Calculated properties

bare Ru(0001), surface Ru atom (bonded to 9 Ru, and to 2 C and Cr of the adsorbate; 0.1 Å above the adsorbate-free surface's top heavy atom; one of 2 alike) beside reacted Cr(CO)6 (split into C4CrO4 (on Ru) and 2 × CO (on Ru)), coverage 0.99 per nm²; PBEsol ΔSCF on r²SCAN+rVV10 geometries (remark: its lab check passed, but had no case like this; other products may be lower); core-level Ru 3d5/2 binding energy (from the Fermi level, calibrated to one measured line): 279.74 eV; core-level Ru 3d5/2 binding-energy shift (relative to the substrate's own line): -0.25 eV